We ran r2SCAN+D3(BJ)-ATM on a V(O)^0 center in low quartz (SiO2) (supercell of 27 atoms, under oxygen-rich conditions) (remark: doubtful: it includes the strain energy of another functional's geometry) and found that its defect formation energy is 5.92 eV.
When a H(i)^0 center in fluorite CaF2 (supercell of 24 atoms, under calcium-rich conditions) is calculated with r²SCAN, the defect formation energy is 2.51 eV.
We ran r²SCAN on a Ga(i)^0 center in β-Ga2Se3 in Cc (supercell of 30 atoms, under selenium-rich conditions) and found that its defect formation energy is 3.98 eV.
We ran r²SCAN on a V(Mo)^0 center (6-fold site) in Mo3B2 in P4/mbm (supercell of 30 atoms, under boron-rich conditions) and found that its defect formation energy is 2.01 eV.